Simulation summary

Compound & Case & Theory & Remark & Result \\
\hline
AlN(0001) with 0.75 ML OH and 0.25 ML H2O together capping every top Al atom & surface O atom (bonded to 2 H and Al; donating an H bond to Br, donating an H bond to O; level with the adsorbate-free surface's top heavy atom) beside reacted HBr (split into Br (with no bond to the surface) and H (on O)), areal coverage of 1.00 per square nanometer & HSE06 ΔSCF on r²SCAN+rVV10 geometries & its lab check passed, but had no case like this; the slab has an unscreened polarization field; the surface is metastable, as it has a lower form; the slab's own field lowers the top's lines by roughly 0.55 eV against the substrate's; other products may be lower & O 1s BE (vs. E_vac of the adsorbate-free surface, one-point calibration to experiment) 537.56 eV \\
pristine (001) facet of m-HfO2 & surface O atom (bonded to 4 Hf; 2.9 Å below the adsorbate-free surface's top heavy atom) beside reacted B2H6 (split into BH2 (on Hf and O) and BH4 (on Hf)), areal coverage of 0.95 per square nanometer & HSE06 ΔSCF on r²SCAN+rVV10 geometries & its lab check passed, but had no case like this; the surface is metastable, as it has a lower form; other products may be lower & O 1s BE (vs. E_vac of the adsorbate-free surface, one-point calibration to experiment) 535.90 eV; O 1s core-level shift with respect to the substrate line -0.14 eV \\
metal-insulator-metal stack (monoclinic HfO2(001), Ti3AlC(001) electrodes) & O atom (bonded to 3 Hf at 1.98 to 2.13 Å; 3.4 Å from the defect's centre; 4.3 Å into the monoclinic HfO2(001) from the electrode's outer plane) at Nb on Hf's site (2.2 Å into the monoclinic HfO2(001) from the electrode's outer plane) in a stack & r²SCAN ΔSCF & atoms' shifts narrowly missed their lab check; one small model of the interface; the stack's own moments are left out; the oxide's binding energies are probably too high & Fermi-level-referenced O 1s binding energy (calibrated with one measured line) 531.13 eV \\
clean (111) surface of platinum & O atom (bonded to Ru, and to Pt of the surface; one of 3 alike) of intact adsorbed RuO4, areal coverage of 0.94 per square nanometer & r²SCAN ΔSCF on r²SCAN+rVV10 geometries & its lab check passed, but had no case like this & O 1s core-level binding energy relative to EF (calibrated against one experimental peak) 529.66 eV \\
hydroxylated wurtzite ZnO(0001), with 5.6 bridging OH per nm² & O atom (in C2H5OZn; bonded to C and Zn, and to Zn of the surface) of the adsorbed product of the step O-ZnEt* + H2O2 → O-Zn(OEt)* + H2O (earlier: ZnEt2 binds at O-H and loses Et as C2H6), coverage 0.92 per nm² & PBEsol ΔSCF on r²SCAN+rVV10 geometries & its lab check passed, but had no case like this; the slab has an unscreened polarization field; the slab's own field lowers the top's lines by roughly 0.2 eV against the substrate's; the product may have lower forms & O 1s BE (vs. E_vac of the adsorbate-free surface, one-point calibration to experiment) 534.30 eV; O 1s core-level shift with respect to the substrate line 0.78 eV \\
α-cristobalite SiO2(101) slab with single (Q3) silanols at a coverage of 4.9 nm⁻² & surface O atom (bonded to Si, and to Mo of the adsorbate; 0.2 Å below the adsorbate-free surface's top heavy atom) beside the adsorbed product of the step O-Mo(NtBu)2(NMe2)* + H2O → O-Mo(NtBu)(NHtBu)(NMe2)(OH)* (earlier: Mo(NtBu)2(NMe2)2 binds at O-H and loses NMe2 as HNMe2), areal coverage of 0.61 per square nanometer & PBEsol ΔSCF on r²SCAN+rVV10 geometries & its lab check passed, but had no case like this; the product may have lower forms & O 1s BE (vs. E_vac of the adsorbate-free surface, one-point calibration to experiment) 536.68 eV; O 1s core-level shift with respect to the substrate line -1.26 eV \\
hydroxyl-covered hexagonal La2O3(0001) bearing 10.0 OH groups per square nanometer & surface O atom (bonded to 2 La, and to Ta of the adsorbate; level with the adsorbate-free surface's top heavy atom) beside the adsorbed product of the step O-H* + O-Ta(NMe2)4* → (O)2Ta(NMe2)3* + HNMe2 (earlier: Ta(NMe2)5 binds at O-H and loses NMe2 as HNMe2), areal coverage of 0.83 per square nanometer & r²SCAN ΔSCF on r²SCAN+rVV10 geometries & its lab check passed, but had no case like this; one of several forms of this termination; the surface is metastable, as it has a lower form; the product may have lower forms; a little less sure, as it converged slowly & O 1s BE (vs. E_vac of the adsorbate-free surface, one-point calibration to experiment) 532.70 eV \\
surface-hydroxylated anatase TiO2(001) (4.7 OH_t/nm²) & O atom (in C4H13N2OTi; bonded to H and Ti; donating an H bond to O) of the adsorbed product of the step O-Ti(NMe2)3* + OH → O-Ti(NMe2)2(OH)* + NMe2 (earlier: Ti(NMe2)4 binds at O-H and loses NMe2 as HNMe2), areal coverage of 0.78 per square nanometer & PBEsol ΔSCF on r²SCAN+rVV10 geometries & its lab check passed, but had no case like this; the real surface's full reconstruction is left out; the product may have lower forms & O 1s BE (vs. E_vac of the adsorbate-free surface, one-point calibration to experiment) 536.20 eV; O 1s core-level shift with respect to the substrate line 0.51 eV \\
clean α-Al2O3(0001) slab & surface O atom (bonded to 2 Al, and to Si of the adsorbate; 0.3 Å above the adsorbate-free surface's top heavy atom) beside intact adsorbed SiH3Cl, areal coverage of 0.73 per square nanometer & PBEsol ΔSCF on r²SCAN+rVV10 geometries & its lab check passed, but had no case like this; partly dissociated, with a bond stretched by over 18%; at best metastable, as a reacted form is lower; a bond of the surface opens & O 1s BE (vs. E_vac of the adsorbate-free surface, one-point calibration to experiment) 537.41 eV; O 1s core-level shift with respect to the substrate line 1.94 eV \\
OH/H-terminated Si(100)-(2×1) (one of each per dimer, all OH on the same side of the dimer row) & surface O atom (bonded to H and Si, and to Si of the adsorbate; donating an H bond to O; level with the adsorbate-free surface's top heavy atom) beside intact adsorbed SiF2, areal coverage of 0.85 per square nanometer & PBEsol ΔSCF on r²SCAN+rVV10 geometries & its lab check passed, but had no case like this; the surface is metastable, as it has a lower form; at best metastable, as a reacted form is lower & O 1s BE (vs. E_vac of the adsorbate-free surface, one-point calibration to experiment) 537.62 eV \\
beta-Si3N4 (0001) (clean surface) & O atom (in C5MoO5; bonded to C, and to Si of the surface; O-C 1.35 Å, O-surface Si 1.66 Å) of reacted Mo(CO)6 (split into C5MoO5 (on N and Si) and CO (on N and Si)), areal coverage of 0.67 per square nanometer & r²SCAN ΔSCF on r²SCAN+rVV10 geometries & its lab check passed, but had no case like this; the surface is metastable, as it has a lower form; other products may be lower & O 1s BE (vs. E_vac of the adsorbate-free surface, one-point calibration to experiment) 538.20 eV \\
bare (10-10) face of GaN & O atom (in C5HF6O2; bonded to C, and to Ga of the surface; O-C 1.32 Å, O-surface Ga 1.87 Å) of reacted hexafluoroacetylacetone (enol) (split into C5HF6O2 (on Ga and N) and H (on N)), areal coverage of 1.01 per square nanometer & PBEsol ΔSCF on r²SCAN+rVV10 geometries & its lab check passed, but had no case like this; other products may be lower & O 1s BE (vs. E_vac of the adsorbate-free surface, one-point calibration to experiment) 536.85 eV \\